Calculations on Rb2EuF6 in P-3m1 with r2SCAN yield a site-resolved magnetic moment (Eu) of 5.40 Bohr magnetons.
Calculations on F6Hg3MnS2 in P-3m1 with r²SCAN+U+rVV10 yield a site-resolved magnetic moment (Mn) of 2.51 Bohr magnetons.
With r2SCAN, we obtain for Co3Te8 in R-3 a site-resolved magnetic moment (Co) of 0.57 Bohr magnetons.
Calculations on Sc5SnGe2 in I4/mcm with r2SCAN yield a site-resolved magnetic moment (Sn) of -0.04 Bohr magnetons.
Calculations on Rb2PtNpO6 in I4/mmm with r2SCAN yield a site-resolved magnetic moment (Pt) of 0.46 Bohr magnetons and a site-resolved magnetic moment (Np) of -0.41 Bohr magnetons.
Calculations on MgUF5 in C2/c with r²SCAN+U yield a site-resolved magnetic moment (U) of 2.43 Bohr magnetons.
Calculations on Ca2O6ScTc in P21/c with r2SCAN yield a site-resolved magnetic moment (Tc) of 1.12 Bohr magnetons.
With r²SCAN+rVV10, we obtain for Na2Te4TiU in P2/m a site-resolved magnetic moment (U) of 2.47 Bohr magnetons and a site-resolved magnetic moment (Ti) of 1.31 Bohr magnetons.
With r²SCAN+rVV10, we obtain for Na3PaPu2Te6 in C2/m a site-resolved magnetic moment (Pa) of 1.19 Bohr magnetons and a site-resolved magnetic moment (Pu) of 5.21 Bohr magnetons.
Calculations on Ir4Ni5 in I4/mmm with r2SCAN yield a site-resolved magnetic moment (Ir) of 0.31 Bohr magnetons.
Calculations on Na3PaF7 in Cm with r2SCAN yield a site-resolved magnetic moment (Pa) of 0.77 Bohr magnetons.
Calculations on cubic Laves phase Al2Pu with r2SCAN yield a site-resolved magnetic moment (Pu) of 5.23 Bohr magnetons.